crystal, space group, method, remark, density of states within about 0.2 eV of the Fermi level [states/eV per atom]
Ni3As2Te2, "C2/m, monoclinic", WC, "doubtful: the average over energy may be far from the value at the Fermi level itself, and can even change the other way", 0.568